Calculated properties

Crystal; Symmetry; System; Method; Remark; Result
PbCdSn2TeSe3; Fmmm; -; r2SCAN; doubtful; density of states within about 0.4 eV of the Fermi level 0.090 states/eV per atom
cubic perovskite MgCsF3; -; initial structure: I4/mcm; DSH; -; calculated band gap 12.15 eV
triclinic Zn2Au3Cu3Ba8; P1; -; r2SCAN; -; volume 34.0 Å³/atom
monoclinic ordered Sn0.25Si0.75O2; C2; biaxially strained by +4.5% in the (001) plane; PBEsol; doubtful: the cells may differ in a second way, such as a distortion that only some of them made, so their differences needn't come from the stated change; static dielectric constant 4.5
HfSc2Pt2Ag3; Amm2; -; r2SCAN; -; density of states within about 0.2 eV of the Fermi level 0.552 states/eV per atom
monoclinic SnHgAg2S2Se2; C2; -; PBEsol; -; volume 25.6 Å³/atom
monoclinic V2ZrTe4; Cm; -; r2SCAN; -; largest spin moment on one atom 2.455 μB
tetragonal Y2SO6; I-42m; -; AM05; -; electron effective mass 0.96 m_e